First-principles data

compound  case  theory  remark  result
Y,Sc-codoped polar orthorhombic (Pca2_1) HfO2 with Y on 3.12% and Sc on 3.12% of the cation sites and compensating vacancies on 1.56% of the O sites  unstressed, disorder represented by a single Hf30YScO63 quasirandom cell  r2SCAN+rVV10  not checked against measurements  average ion-clamped dielectric constant ε∞ 4.68
gaseous ZnEt2  name: diethylzinc (DEZ)  binary-encounter-Bethe (BEB) theory on Hartree-Fock orbitals with an ωB97M-V threshold  not checked against measurements  σ_ion (total, electron impact, 10 eV) 0.241 Å²; σ_ion (total, electron impact, 12 eV) 0.722 Å²; σ_ion (total, electron impact, 15 eV) 2.06 Å²; σ_ion (total, electron impact, 20 eV) 5.24 Å²; σ_ion (total, electron impact, 30 eV) 9.77 Å²; σ_ion (total, electron impact, 50 eV) 13.5 Å²
CCC adspecies on the Al termination of Al3Ti(110)  -  optB88-vdW//rev-vdW-DF2  the same calculation in rev-vdW-DF2 missed its lab check  formation energy with CH4(g) and H2(g) as reference states 3.96 eV
Al- and F-doped o-HfO2 (Pca2₁), Al on 6.25% of cation sites and F on 3.12% of anion sites  0 GPa, Hf30Al2O62F2 quasirandom supercell, single configuration, single domain, 1-axis on the long axis, 3-axis on the polarization vector as defined from cubic fluorite  r²SCAN  not checked against measurements  second-order elastic constant C44 80 GPa; second-order elastic constant C55 71 GPa; second-order elastic constant C66 116 GPa
gas-phase reaction ScCp2(NHMe) → ScCp2 + NHMe  -  PBE0-D3(BJ)  not checked against measurements  DH_298 (bond dissociation enthalpy) 341.4 kJ/mol; ΔrS(298 K, 1 bar) 200 J/(mol K)
the reaction CH2C* → CH2* + C* on Si-terminated ZrSi2(021) (axes c < a < b)  -  rev-vdW-DF2  not checked against measurements  reaction energy relative to isolated adsorbed species, without coadsorbate interactions -0.33 eV
a-InGaO (In:Ga = 2:1)  Ga atom (bonded to 4 O; 2.57 Å from the defect) at an O vacancy (charge 0; the missing O was bonded to 2 In and 1 Ga; nearest metals In at 1.7 Å, In at 1.7 Å, Ga at 2.6 Å, Ga at 3.1 Å and Ga at 3.3 Å)  HSE06 on r2SCAN geometries  such values missed their lab check; a learned potential made the glass; it may ionize in a larger cell  ⁷¹Ga quadrupole coupling C_Q (eQV_zz/h) -17.3 MHz
hydroxylated m-HfO2(-111) slab with 2.3 singly coordinated and 2.3 bridge-bonded OH groups per nm² of surface  surface O atom (bonded to Hf, and to Hf of the adsorbate; accepting an H bond from O; level with the adsorbate-free surface's top heavy atom) beside the adsorbed product of the step O-Hf(C5H5)(NMe2)2* + O3 → O-Hf(NMe2)2(C5H5O3)* (earlier: HfCp(NMe2)3 binds at O-H and loses NMe2 as HNMe2), surface coverage 0.76 nm⁻²  r2SCAN ΔSCF on r2SCAN+rVV10 geometries  its lab check passed, but had no case like this; the product may have lower forms  O 1s XPS binding energy referred to the vacuum level of the surface before adsorption and calibrated to a single measured peak 535.02 eV; O 1s core-level shift with respect to the substrate line -0.19 eV; initial-state part of BE(O 1s) − BE(substrate O 1s) -0.16 eV; final-state contribution to the O 1s core-level shift relative to the substrate peak -0.03 eV